DFT results

Task: estimate the PBEsol result for Sr2CaCl6 (space group C2/m).
Answer: hole mass (harmonic mean over directions) 2.324 m_e, shear modulus (Hill average) 8.28 GPa, Young's modulus (Hill average) 21.25 GPa, median energy of the optical transitions 8.910 eV and Poisson's ratio (Hill average) 0.283

Task: estimate the rev-vdW-DF2 result for Pb₂SeBr₂ (space group R3̄m, rhombohedral) (-3.6% axial strain in the [11̄00] direction).
Answer: hole mass (harmonic mean over directions) 0.499 m_e, energy relative to the unstrained cell 4.309 meV/atom and uniaxial stress, positive in tension -1.115 GPa

Task: estimate the MS2 result for CdSiCl6 (space group R-3).
Answer: hole mass (harmonic mean over directions) 1.843 m_e

Q: What does r2SCAN-L give for anticotunnite lithium oxide (+0.75% axial strain in the [001] direction) (remark: doubtful)?
A: The hole mass (harmonic mean over directions) is 1.614 m_e.

Q: What does r²SCAN give for Cs₂KCrBrCl₅ (space group I4mm, tetragonal) (remark: doubtful)?
A: The hole mass (harmonic mean over directions) is 5.565 m_e.

Task: estimate the PBEsol result for C₆H₈Cl₂N₂Pd (space group P2/c, monoclinic).
Answer: hole mass (harmonic mean over directions) 1.063 m_e

Q: What does optB88-vdW give for GaBr2 (space group Cm) (on the lattice of GaI2)?
A: The hole mass (harmonic mean over directions) is 2.381 m_e.

Task: estimate the r2SCAN+D3(BJ) result for C₁₈H₁₄O₂S₂ (space group P1̄, triclinic) (under an applied pressure of 4 GPa) (remark: doubtful).
Answer: hole mass (harmonic mean over directions) 1.227 m_e